Q: What does r²SCAN+rVV10 give for Mo2/H-Si(111), with one H on every top Si atom (lowest form found, including any reaction with the surface) (remark: this method missed its lab check; it reacts with the surface, and a lower structure may well be missing)?
A: The Eb = [n E_adatom/slab − E_cluster/slab − (n − 1) E_slab]/n is 0.62 eV, the energy per metal atom referenced to the bulk phase of the metal is 2.95 eV and the average binding energy per atom of the supported cluster, free-atom reference (positive = bound) is 3.03 eV.

Task: estimate the PBEsol result for antimony cluster (n = 5) on a bare TiN(111) substrate with an titanium-terminated surface (lowest form found, unreacted with the surface) (remark: the same calculation in r2SCAN+rVV10 missed its lab check; includes a change of the slab's own moment; a larger cell may hold a lower, longer shape; the slab's magnetism may be an artefact).
Answer: Eb = [n E_adatom/slab − E_cluster/slab − (n − 1) E_slab]/n 0.00 eV, E_(N−1) + E1 − EN (adsorbed clusters and isolated adatom) -0.28 eV, average binding energy per atom of the supported cluster, free-atom reference (positive = bound) 5.04 eV and binding energy relative to separate adsorbed clusters of 3 and 2 atoms (positive if bound) -0.25 eV